Simulation summary

Bi3SbS2Se2Te2 [Cm, #8] by r2SCAN+D3(BJ) → energy of mixing ΔE_mix (reference states: Sb2SSeTe and Bi2SSeTe, both in space group C2/m) -3.108 meV per atom